{"formula": "rock salt calcium sulfide", "xc": "revPBE", "calculated smallest direct gap [eV]": 3.308, "lab value": "smallest direct gap = 5.34 eV (NaCl type, single crystal, 2 K, direct gap at X point)"}